Computed values

formula	symmetry	theory	remark	energy of mixing from PdSeS and PtSeS in the P21/c structure [meV/atom]
PdPtSe2S2	P-1	HSE06	doubtful: it includes the strain energy of another functional's geometry	-3.580